Simulation summary

Ca₂NdIn in No. 225; DFT-PBE; magnetic moment: 1.15 μB per atom
CdHgSSe in Pmm2, +3.6% biaxial strain in the (001) plane; DFT-PBE; volume: 28.9 Å³ per atom